## monoclinic Nb7MoN8 [P2/m, No. 10]
DFT (PBE) results
remark: doubtful: it includes the strain energy of another functional's geometry
energy of formation: -0.88 eV per atom

## Sr4Mn2V2O9 [Fmmm]
PBE+U results
energy of formation: -2.61 eV per atom

## HgSnAsBi [R3m]
DFT (PBE) results
energy of formation: 0.14 eV per atom

## orthorhombic PbCa3F8 [Cmmm, No. 65]
DFT (PBE) results
energy of formation: -3.50 eV per atom

## rhombohedral ordered In0.4Ga0.6As [R3m, No. 160]
DFT (LDA) results
energy of formation: -0.25 eV per atom

## tetragonal PrLa3O4Cl4 [I4mm, No. 107]
DFT (PBE) results
energy of formation: -3.17 eV per atom

## Th2AlAu3 [P-6m2]
DFT (PBEsol) results
energy of formation: -0.66 eV per atom

## trigonal TiTa2C3 [P-3m1, No. 164]
DFT (r2SCAN) results
remark: doubtful: it includes the strain energy of another functional's geometry
energy of formation: -0.87 eV per atom

## CuCo2 [P-6m2]
DFT (PBE) results
energy of formation: 0.08 eV per atom

## orthorhombic SnGe2O6 [C222, No. 21]
DFT (PBEsol) results
remark: doubtful: it includes the strain energy of another functional's geometry
energy of formation: -1.46 eV per atom

## trigonal PbSn2SeTe2 [P3m1, No. 156]
DFT (PBE) results
remark: doubtful: it includes the strain energy of another functional's geometry
energy of formation: -0.35 eV per atom

## trigonal ordered AlSe0.75S0.25 [P3m1, No. 156]
PBE+D3(BJ) results
energy of formation: -0.71 eV per atom